RuRhZnSn [F-43m, cubic] by GGA-PBEsol → lowest optical phonon at the zone centre (negative if imaginary) 171.4 cm⁻¹